Crystal & Symmetry & System & Method & Result \\
\hline
Si₆Ge₅Sn & P4̄m2 & Sb(Ge) (site 3 of 3), 1/20 substitution & DFT (r2SCAN) & lattice constant a 3.988 Å; lattice constant c 16.91 Å; mean distance from the doped site to its 4 nearest neighbours 2.674 Å; change in volume per atom 0.935 % \\
TaIrCo4 & F-43m & Fe substituting for Co, 1 in 16 & DFT (PBEsol) & lattice constant a 6.589 Å; mean distance from the doped site to its 6 nearest neighbours 2.321 Å; change in volume per atom 0.228 % \\
VNbCSn & P6̄m2 & - & DFT (r2SCAN) & lattice constant a 3.173 Å; lattice constant c 13.43 Å; density 7.786 g/cm³; mean distance to the nearest neighbour 2.310 Å; shortest distance between two atoms 2.059 Å \\
ordered Sc₀.₆Al₀.₄N & R3̄m & - & DFT (r2SCAN) & lattice constant a 3.071 Å; lattice constant c 37.37 Å \\
As₁₄AuTe₂₀ & R3 & - & r2SCAN+rVV10 & lattice constant a 10.77 Å; lattice constant c 28.86 Å \\
MnCo₂ & Cmcm & - & DFT (PBEsol) & lattice constant a 2.422 Å; lattice constant b 12.70 Å; lattice constant c 3.880 Å; density 9.620 g/cm³; mean distance to the nearest neighbour 2.387 Å; shortest distance between two atoms 2.377 Å \\
Ba₂Pt₆AlP & R3̄m & - & DFT (r2SCAN) & lattice constant a 6.545 Å; lattice constant c 17.05 Å \\
CsNaTiO₃ & Cmcm & Br(O) (6-fold site), 1/24 substitution & hybrid DFT (HSE06) & lattice constant a 6.015 Å; lattice constant b 12.68 Å; lattice constant c 5.601 Å; mean distance from the doped site to its nearest neighbour 2.939 Å; change in volume per atom 11.55 % \\